First-principles data

[DFT (PBEsol)] rhombohedral NaLiNb2O6 [R3]: conduction-band effective mass = 1.20 m_0
[DFT (PBEsol)] cubic SnZrO3 [Pm-3m], under an applied pressure of 5 GPa: a-axis lattice constant = 4.083 angstrom, ρ_calc = 6.293 g/cm³, average nearest-neighbor distance ⟨dNN⟩ = 2.211 angstrom, ⟨dNN⟩ (Sn site, 12-fold coordination) = 2.887 angstrom
[DFT (PBEsol)] SnSi3O8 [P-4m2]: conduction-band effective mass = 0.75 m_0
[rSCAN] CoSe [P63/mmc]: D(E) averaged from about 0.2 eV below to about 0.2 eV above EF = 0.804 states/eV per atom, average Fermi velocity = 3.479 10⁵ m/s
[MACE-MPA-0 (machine-learned potential)] ScIn2AlN4 [C2/m]: atomic volume = 12 Å³/atom
[DFT (PBE)] rock-salt titanium nitride [Fm-3m]: bulk modulus B0 = 280 GPa [experiment: bulk modulus 318 GPa (rock-salt)]
[DFT (LDA)] cubic BaPbTiSnO6 [F-43m], -2.4% uniaxial deformation along [001]: computed energy band gap = 3.0 eV
[vdW-DF-C09] tetragonal Bi2RuAlO6 [P4/mmm], under an applied pressure of 8 GPa: D(E) averaged from about 0.2 eV below to about 0.2 eV above EF = 0.436 states/eV per atom, spin polarization P close to the Fermi level = -0.86 %, highest spin moment of any atom = 0.315 Bohr magnetons